{"compound": "La3GaN", "space_group": "Imma", "method": "r2SCAN+rVV10", "mean atomic volume [Å3/atom]": 26}
{"compound": "KLiBaZnF6", "space_group": "F-43m", "method": "r²SCAN", "mean atomic volume [Å3/atom]": 13}
{"compound": "C10H10Br2Cl4CoN2", "space_group": "P-1", "method": "r2SCAN+rVV10", "mean atomic volume [Å3/atom]": 14}
{"compound": "Hf3Ni2PdAl3", "space_group": "P-62m", "method": "r²SCAN", "mean atomic volume [Å3/atom]": 16}